First-principles data

- Si0.5Ge0.5(100)-(2×1), with one H on each dimer atom, C atom (in C4H10Al; bonded to 2 H, C and Al; one of 2 alike) of reacted AlEt3 (split into C4H10Al (on Ge) and C2H5 (on Si)), coverage 0.82 per nm²: PBEsol ΔSCF on r2SCAN+rVV10 geometries (remark: not checked against measurements; one random arrangement of the alloy; other products may be lower) core-level C 1s binding-energy shift (relative to C bonded to 2 H, C and Al in gaseous AlEt3) -0.97 eV
- wurtzite AlN (P63mc), Si on Al's site next to a vacancy of Al, in its lowest form at each charge: DD-r2SCAN (remark: not checked against measurements) transition level above valence band (0/-1) 2.57 eV, pressure coefficient of the transition level's height above the valence band (0/-1) 3 meV/GPa, pressure coefficient of the transition level's depth below the conduction band (0/-1) 41 meV/GPa
- amorphous InGaZnO4 of low density (5.24 g/cm³), O atom (bonded to 3 In and 1 Ga; to 1 In, 1 Ga and 1 Zn without the defect; 3.68 Å from the defect) at interstitial H (charge -1; as a hydroxyl; nearest metals Zn at 2.6 Å, In at 2.7 Å, In at 2.7 Å, Ga at 3.0 Å and Ga at 3.3 Å): HSE06 on r2SCAN geometries (remark: such values missed their lab check; a learned potential made the glass; metals trap two of the electrons, and in HSE06 such forms are almost never as stable as charge +1; includes a lasting rearrangement of the glass) quadrupole coupling C_Q of ¹⁷O -3.15 MHz
- InMe3 adsorbed on amorphous HfO2 with 6.7 OH per nm², adsorbed without dissociation, 0.84/nm²: RPA@PBEsol//r2SCAN+rVV10 (remark: not checked against measurements; one small patch, and a learned potential made the glass) adsorption energy (negative if bound) -0.96 eV
- the reaction Si2* → 2 Si* on Ni-terminated δ-Ni2Si(100) (axes b < a < c): harmonic transition-state theory on r2SCAN+rVV10//rev-vdW-DF2 (remark: the same calculation in rev-vdW-DF2 missed its lab check on barriers; the surface itself rearranges; the saddle has no imaginary mode on a rigid slab) log10 of the backward rate constant in s⁻¹ (300 °C, per site at unit coverages) 12.3
- free-standing (001) slab of tetragonal (P42/nmc) Hf0.5Zr0.5O2 with 6 cation layers, indices in the a, b, c = 3.6, 3.6, 5.2 Å setting, Hf/Zr alternating plane by plane, after adsorption of 4 H2O per side per 26 Å² cell: r2SCAN+rVV10 (remark: not checked against measurements; the film left that phase as it relaxed, and what it became depends on the search) effective coordination number in cation layer 1 (counted from the surface, mean of both faces) 6.6, effective coordination number in cation layer 2 (counted from the surface, mean of both faces) 6.7, effective coordination number in cation layer 3 (counted from the surface, mean of both faces) 6.8
- second transition state in the aqueous cleavage of the Si-O bond of Si(CH3)(OH)2-OSiH3 (a cluster model of a low-k organosilicate) by F⁻, 3 further explicit waters, etchant at 1 mol/L, associative path; at this point: Si-O breaks: B3LYP-D4/C-PCM Si-O distance (bond to the leaving group) 2.293 Å, magnitude of the imaginary frequency 166 cm-1
- CH3CH(CH3)O* decomposition to CH3C(CH3)O* + H* on the Si termination of C49-TiSi2(021) in the a < c < b cell setting: RPBE//rev-vdW-DF2 (remark: not checked against measurements; the surface itself rearranges) reaction energy (each species adsorbed separately) 0.68 eV
- complexation reaction [Y(H2O)8]³⁺ + C3H2O4²⁻ = [Y(C3H2O4)(H2O)5]⁺ + 3 H2O in water, ligand, in any protonation state: malonate: ωB97M-V/SMD//B3LYP-D4 with no outer waters (remark: this method missed its lab check; the method's mean absolute error on like measurements is 8.1 log units) log10 of the binding constant at 25 °C 14.6, standard Gibbs energy of reaction at 25 °C -83.4 kJ/mol
- gaseous Si(OMe)(OiPr), name: isopropoxo(methoxo)silicon: ωB97M-V//ωB97X-D3(BJ) (remark: not checked against measurements; the ion is at best metastable) adiabatic electron affinity -0.31 eV
- silicon carbide (P63mc), substitutional V on the Si site at the (4,1) stacking fault on the (0001) plane, 4H stacking, Zhdanov indices ordered towards the Si face, total charge +1 e: HSE06 on r2SCAN geometries (VASP) (remark: not checked against measurements; uncertain by about 0.005 eV from the potential step across the fault) segregation energy (on the site nearest the fault plane, negative if bound, from the bulk's cubic site, from the side of the polar fault on which the guest's energy is lower) 0.077 eV, segregation energy (on the lowest site near the fault, negative if bound, from the bulk's cubic site, from the side of the polar fault on which the guest's energy is lower) 0.000 eV
- In2O3 (amorphous), In atom (neighbours O at 2.12, 2.15, 2.18, 2.21 and 2.26 Å; H at 1.91 Å; nearest metal In at 3.23 Å; 1.91 Å from the defect) at an O vacancy holding one H (charge +1; as H on metal; the missing O was bonded to 4 In; nearest metals In at 1.9 Å, In at 2.2 Å, In at 2.3 Å, In at 2.5 Å and In at 3.7 Å): LAK ΔSCF on r2SCAN geometries (remark: not checked against measurements; a learned potential made the glass; without the cell's charged background, about 0.2 eV higher per unit of positive charge) core-level In 3d binding-energy shift (relative to its element's mean in the defect-free film) 0.04 eV